DFT results

| crystal | symmetry | method | remark | energy per atom referenced to the Amm2 atomic arrangement [meV/atom] |
|---|---|---|---|---|
| monoclinic B2PN | Pm, no. 6 | PET-OMAD-S (machine-learned potential) | doubtful: it includes the strain energy of another functional's geometry | 7.333 |